Simulation summary

1. a-In-Zn-O (cation ratio In:Zn = 5:1), O atom (bonded to 2 In and 2 Zn; 3.01 Å from the defect) at an O vacancy holding two H (charge 0; as two H on metals; the missing O was bonded to 4 In and 1 Zn; nearest metals Zn at 1.7 Å, In at 2.4 Å, In at 2.6 Å, In at 2.7 Å and In at 2.7 Å): r²SCAN (remark: not checked against measurements; a learned potential made the glass; with the core hole its sign may differ) initial-state contribution to the O 1s binding energy shift from the average over O atoms in the defect-free film -0.12 eV, change in the atom's initial-state O 1s binding energy on introducing the defect -0.05 eV
2. a-InGaZnO₄ obtained at a quenching rate of 270 K ps⁻¹, O atom (bonded to 2 In and 1 Ga; 3.44 Å from the defect) at an O vacancy (charge 0; the missing O was bonded to 2 In and 1 Ga; nearest metals In at 1.7 Å, In at 2.1 Å, Ga at 2.4 Å, Ga at 3.1 Å and Ga at 3.4 Å): r²SCAN (remark: not checked against measurements; a learned potential made the glass; the structure isn't a minimum in HSE06; with the core hole its sign may differ) initial-state contribution to the O 1s binding energy shift from the average over O atoms in the defect-free film 0.07 eV, change in the atom's initial-state O 1s binding energy on introducing the defect -0.39 eV
3. a-In-Zn-O (cation ratio In:Zn = 1:1), O atom (bonded to 2 In and 2 Zn; 2.75 Å from the defect) at interstitial H (charge -1; as H on metal; nearest metals In at 1.8 Å, Zn at 2.3 Å, Zn at 2.6 Å, Zn at 2.7 Å and In at 3.2 Å): r²SCAN (remark: not checked against measurements; a learned potential made the glass; usually not the lowest form at this charge; without the cell's charged background, about 0.2 eV higher per unit of positive charge; with the core hole its sign may differ) initial-state contribution to the O 1s binding energy shift from the average over O atoms in the defect-free film 0.51 eV, change in the atom's initial-state O 1s binding energy on introducing the defect -0.02 eV
4. a-In-Zn-O (cation ratio In:Zn = 1:3), O atom (bonded to 2 In and 2 Zn; 2.80 Å from the defect) at an O vacancy (charge +2; the missing O was bonded to 1 In and 4 Zn; nearest metals Zn at 2.0 Å, Zn at 2.0 Å, In at 2.3 Å, Zn at 2.8 Å and Zn at 2.9 Å): r²SCAN (remark: not checked against measurements; a learned potential made the glass; without the cell's charged background, about 0.2 eV higher per unit of positive charge; with the core hole its sign may differ) initial-state contribution to the O 1s binding energy shift from the average over O atoms in the defect-free film 0.49 eV, change in the atom's initial-state O 1s binding energy on introducing the defect 0.03 eV
5. amorphous multicomponent oxide with In, Ga and Zn cations in a mole ratio of 2:1:1, O atom (bonded to 3 In and 1 Zn; 3.33 Å from the defect) at interstitial H (charge -1; as a hydroxyl; nearest metals In at 2.6 Å, In at 2.7 Å, Zn at 2.8 Å, Ga at 2.8 Å and Zn at 3.2 Å): r²SCAN (remark: not checked against measurements; a learned potential made the glass; it may ionize in a larger cell; metals trap two of the electrons, and in HSE06 such forms are almost never as stable as charge +1; without the cell's charged background, about 0.2 eV higher per unit of positive charge; with the core hole its sign may differ) initial-state contribution to the O 1s binding energy shift from the average over O atoms in the defect-free film -0.29 eV, change in the atom's initial-state O 1s binding energy on introducing the defect -0.14 eV
6. a-Ga-Zn-O (cation ratio Ga:Zn = 5:1), O atom (bonded to 3 Ga; 2.56 Å from the defect) at an O vacancy holding two H (charge 0; as two H on metals; the missing O was bonded to 2 Ga and 2 Zn; nearest metals Zn at 1.8 Å, Ga at 2.0 Å, Ga at 2.1 Å, Zn at 2.3 Å and Ga at 3.3 Å): r²SCAN (remark: not checked against measurements; a learned potential made the glass; with the core hole its sign may differ) initial-state contribution to the O 1s binding energy shift from the average over O atoms in the defect-free film 0.13 eV, change in the atom's initial-state O 1s binding energy on introducing the defect 0.13 eV
7. amorphous-phase In₂O₃, O atom (neighbours In at 2.04 Å (which has 5 O), In at 2.24 Å (5 O), In at 2.26 Å (6 O), In at 2.29 Å (7 O); 2.7 Å from the defect) at an O vacancy (charge 0; the missing O was bonded to 4 In; nearest metals In at 1.6 Å, In at 1.8 Å, In at 2.4 Å, In at 2.5 Å and In at 3.7 Å): r²SCAN (remark: not checked against measurements; a learned potential made the glass; with the core hole its sign may differ) initial-state contribution to the O 1s binding energy shift from the average over O atoms in the defect-free film 0.58 eV, change in the atom's initial-state O 1s binding energy on introducing the defect 0.28 eV
8. amorphous multicomponent oxide with In, Ga and Zn cations in a mole ratio of 2:1:2, O atom (bonded to 3 In; 3.14 Å from the defect) at an O vacancy (charge 0; the missing O was bonded to 1 In, 1 Ga and 2 Zn; nearest metals Zn at 1.5 Å, Ga at 1.7 Å, In at 1.9 Å, Zn at 2.6 Å and Zn at 3.6 Å): r²SCAN (remark: not checked against measurements; a learned potential made the glass; with the core hole its sign may differ) initial-state contribution to the O 1s binding energy shift from the average over O atoms in the defect-free film -0.66 eV, change in the atom's initial-state O 1s binding energy on introducing the defect -0.10 eV
9. amorphous multicomponent oxide with In, Ga and Zn cations in a mole ratio of 1:3:2, O atom (bonded to 3 Ga; 2.90 Å from the defect) at interstitial H (charge +1; as a hydroxyl; nearest metals Ga at 2.3 Å, Zn at 2.4 Å, Ga at 3.3 Å, Zn at 3.3 Å and Zn at 3.4 Å): r²SCAN (remark: not checked against measurements; a learned potential made the glass; without the cell's charged background, about 0.2 eV higher per unit of positive charge; with the core hole its sign may differ) initial-state contribution to the O 1s binding energy shift from the average over O atoms in the defect-free film 0.34 eV, change in the atom's initial-state O 1s binding energy on introducing the defect 0.11 eV
10. amorphous multicomponent oxide with In, Ga and Zn cations in a mole ratio of 4:1:1, O atom (bonded to 2 In and 1 Ga; 3.43 Å from the defect) at an O vacancy (charge +2; the missing O was bonded to 2 In and 1 Ga; nearest metals In at 2.1 Å, In at 2.2 Å, Ga at 2.2 Å, In at 3.2 Å and In at 3.9 Å): r²SCAN (remark: not checked against measurements; a learned potential made the glass; without the cell's charged background, about 0.2 eV higher per unit of positive charge; with the core hole its sign may differ) initial-state contribution to the O 1s binding energy shift from the average over O atoms in the defect-free film -0.27 eV, change in the atom's initial-state O 1s binding energy on introducing the defect 0.06 eV
11. amorphous multicomponent oxide with In, Ga and Zn cations in a mole ratio of 4:2:3, O atom (bonded to 1 Ga and 2 Zn; 3.68 Å from the defect) at an O vacancy (charge +2; the missing O was bonded to 2 In, 1 Ga and 1 Zn; nearest metals Ga at 2.1 Å, In at 2.4 Å, In at 2.5 Å, Zn at 2.7 Å and In at 3.0 Å): r²SCAN (remark: not checked against measurements; a learned potential made the glass; without the cell's charged background, about 0.2 eV higher per unit of positive charge; with the core hole its sign may differ) initial-state contribution to the O 1s binding energy shift from the average over O atoms in the defect-free film -0.09 eV, change in the atom's initial-state O 1s binding energy on introducing the defect 0.30 eV
12. amorphous multicomponent oxide with In, Ga and Zn cations in a mole ratio of 1:1:2, O atom (bonded to 2 Ga and 1 Zn; 2.66 Å from the defect) at an O vacancy (charge +2; the missing O was bonded to 2 In and 1 Ga; nearest metals In at 2.2 Å, Ga at 2.5 Å, In at 2.5 Å, Zn at 3.4 Å and In at 3.9 Å): r²SCAN (remark: not checked against measurements; a learned potential made the glass; includes a lasting rearrangement of the glass; without the cell's charged background, about 0.2 eV higher per unit of positive charge; with the core hole its sign may differ) initial-state contribution to the O 1s binding energy shift from the average over O atoms in the defect-free film 0.41 eV, change in the atom's initial-state O 1s binding energy on introducing the defect 0.21 eV